rVV10 predicts that SnPb3F4Br4 [Cm] (+0.8% uniaxial strain along [010]) (remark: without LO-TO splitting) has a highest phonon wavenumber at q = 0 (without LO–TO splitting) of 326 1/cm. vdW-DF2 gives Hf₂PtSi₂ [Immm, No. 71] (remark: without LO-TO splitting) a highest phonon wavenumber at q = 0 (without LO–TO splitting) of 435 1/cm. DFT-r2SCAN predicts that Rb2AgAlBr6 [Fm-3m] (remark: without LO-TO splitting) has a highest phonon wavenumber at q = 0 (without LO–TO splitting) of 266 1/cm. DFT-PBEsol predicts that ZrCrN [P4/nmm] (remark: without LO-TO splitting) has a highest phonon wavenumber at q = 0 (without LO–TO splitting) of 544 1/cm.